Computed values

When the band of the bend of OH bonded to Hf and Si (one mode per cell) at the reacting site before the step O-H* + O-Hf(OH)3* → (O)2Hf(OH)2* + H2O (earlier: HfCl4 binds at O-H and loses Cl as HCl, then H2O replaces the grafted group's Cl with OH, releasing HCl (three times)) on amorphous SiO2 surface with 4.1 OH groups per nm² (in-plane cell area of 1.5 nm²) is calculated with r2SCAN+rVV10 (remark: such values missed their lab check in r2SCAN+rVV10; one small patch, and a learned potential made the glass), the band position (harmonic approximation) is 1174 1/cm.